* gaseous B(vinyl)Cl2⁺, doublet, cation of: dichloro(vinyl)borane: ωB97X-D3(BJ) ZPE correction 1.285 eV, lowest harmonic vibrational frequency 89 cm^-1, highest harmonic frequency ω_max 3234 cm^-1
* cubic diamond (C), hydrogen–germanium complex (H_i–Ge_C), energetically preferred configuration in each charge state: HSE06 hybrid DFT formation energy change ΔE_form at the VBM for defect charge +1 and a -1.5% hydrostatic change in cell volume 656 meV, formation energy change ΔE_form at the VBM for defect charge +1 and a +1.5% hydrostatic change in cell volume -645 meV, formation energy relative to the unstrained crystal at -2% biaxial strain in the (001) plane, most stable orientation, defect charge +1, Fermi energy at the valence band edge 1679 meV, formation energy relative to the unstrained crystal at +2% biaxial strain in the (001) plane, most stable orientation, defect charge +1, Fermi energy at the valence band edge -1262 meV, strain-induced shift in formation energy for the lowest-energy defect orientation, uniaxial stress along [110], -1% strain, q = +1, E_F = E_VBM 362 meV, strain-induced shift in formation energy for the lowest-energy defect orientation, uniaxial stress along [110], +1% strain, q = +1, E_F = E_VBM -385 meV
* amorphous phase of InGaZnO4 (3 K/ps quench), O atom (bonded to 1 In, 2 Ga and 1 Zn; 3.79 Å from the defect) at an O vacancy holding one H (charge +1; as H on metal; the missing O was bonded to 3 Ga; nearest metals Ga at 1.6 Å, Ga at 2.1 Å, Ga at 2.7 Å, Ga at 2.8 Å and In at 3.3 Å): r2SCAN meta-GGA (remark: such values missed their lab check; a learned potential made the glass; includes a lasting rearrangement of the glass) C_Q(¹⁷O) -2.83 MHz, quadrupolar asymmetry parameter η_Q 0.58
* SiHI3/C54-TiSi2(111) (Si-terminated): r²SCAN+rVV10//rev-vdW-DF2 (remark: the same calculation in rev-vdW-DF2 missed its lab check on binding energies; some starts fell apart, so it may be short-lived) harmonic Gibbs free energy of adsorption at 10 Pa and 200 °C 0.70 eV, harmonic Gibbs free energy of adsorption at 10 Pa and 300 °C 0.97 eV, harmonic Gibbs free energy of adsorption at 10 Pa and 400 °C 1.23 eV
* Al2O3/GaN(0001) stack, interstitial H (charge -1; 5.0 Å into the amorphous Al2O3 from the interface at the N face (000-1) of GaN; nearest its centre are H at 0.0 Å, Al at 1.8 Å and Al at 2.0 Å) in a stack: PBEsol on HSE06 geometries (remark: atoms' shifts narrowly missed their lab check; one small model of the interface; the glass has partly ordered) defect-induced Al 2p BE shift in the initial-state approximation (one atom, 2.5 Å from the defect center) -0.12 eV, defect-induced O 1s BE shift without final-state effects (mean of 2 atoms 2.6 Å from the defect center) -0.40 eV, defect-induced Al 2p BE shift in the initial-state approximation (one atom, 2.6 Å from the defect center) -0.36 eV, defect-induced Al 2p BE shift in the initial-state approximation (one atom, 2.7 Å from the defect center) -0.45 eV, defect-induced initial-state O 1s binding-energy shift for one atom 2.8 Å from the defect center (lower-valued of 2 site types at that distance) -0.49 eV, defect-induced O 1s core-level binding energy shift (initial-state approximation, single atom at 2.8 Å from the defect centre, higher-valued of 2 groups there) -0.35 eV
* MeSO3H adsorbed on Si(100)-(2×1), with one Cl on each dimer atom, intact molecule, surface coverage 0.85 nm^-2: rev-vdW-DF2//r²SCAN+rVV10 (remark: not checked against measurements) adsorption energy E_ads (negative = exothermic) -0.26 eV
* added Ru atom in a-Al2SiO5, q = 0, cell-to-cell mean: r2SCAN meta-GGA (remark: a learned potential made the glass) Bader charge of ruthenium (Ru) at the beginning of the diffusion hop 0.14 e, initial-state total magnetic moment for migration 0 Bohr magnetons, d_min(Ru–X), X = any atom, migration initial state 2.15 Å, initial-state strain energy of the glass matrix for migration 5.00 eV
* amorphous Si3N4 with 4.3 NH2 and 4.3 NH per nm², etch step (*N)3Si(NH2) + HF(g) + HF(g) → (*N)2SiF(NH2) + *NH + HF(g) (HF breaking the Si-N back bond, with a second HF as the proton's relay), one Si at the site coordinated before the step to N at 1.73, 1.73, 1.79 and 1.79 Å, 1.16 nm² simulation cell: rev-vdW-DF2//r²SCAN+rVV10 (remark: not checked against measurements; its edge-sharing tetrahedra may be unusually reactive; one patch of a glass that a learned potential made; one site of one small amorphous model; the surface is metastable, as it has a lower form) energy of reaction between the separated reactants and the separated products -1.79 eV, final-state energy before desorption, relative to the separated reactants -2.56 eV, desorption energy of the product molecule 0.77 eV